Computed values

ordered InP0.75Sb0.25 (R3m, no. 160), (11-20)-oriented surface, thickness t = 6.4 Å; r2SCAN; calculated E_gap: 0.79 eV
Sc3ZrPd12 (P4/mmm), neutral Pd vacancy (site 4 of 5), 32-atom cell; r2SCAN; density of states within about 0.4 eV of the Fermi energy: 0.447 states/eV per atom
RhPdNiAl (F-43m, no. 216); TM; magnetization M: 0.24 μB per atom
Ga2SiS (I-42d, no. 122), (1 1 0)-oriented surface, thickness t = 7.8 Å; HISS; calculated E_gap: 1.99 eV